Simulation summary

We ran HSE on the (11$\bar{2}$0) facet of Ga$_3$BN$_3$P (space group P3m1, trigonal) (6.4 Å thick layer) and found that its γ$_{surf}$ is 1.44 J m-2.
When the (100) facet of V$_7$Co (space group I4/mmm, tetragonal) (10.3 Å thick layer) is calculated with GGA-PBEsol, the γ$_{surf}$ is 2.87 J m-2.